Formula & Symmetry & Functional & Energy above hull [meV/atom] & Density [g/cm³] \\
\hline
monoclinic CaNbWO6 & Pc & r2SCAN+U & 100 & 6.04 \\